DFT results

GaAl2BNP3 (No. 38) / MACE-MPA-0 (machine-learned potential) / longitudinal sound speed in the polycrystalline material: 6.563 km s⁻¹ / shear sound speed (polycrystalline): 3.599 km s⁻¹ / Debye temperature from elastic constants: 476.3 K
beta-Sn3N4, (0001)-oriented surface, film thickness 6.9 Å / rev-vdW-DF2 / calculated band gap: 0.3 eV [lab value: bulk Sn3N4 (γ, spinel, Fd-3m): band gap = 1.55 eV]
ordered ZnS0.8Se0.2 (No. 160), Cl_{S} defect (site 2 of 4), doped with 25% chlorine / PBEsol (remark: doubtful) / net spin magnetisation per cell: 0.156 Bohr magnetons / largest local spin magnetic moment μ_spin: 0.042 Bohr magnetons
TaVO5 (P21/m), (010) surface, 3.7 Å film / PBE+U (remark: doubtful: it includes the strain energy of another functional's geometry) / surface energy σ: 0.5 J/m^2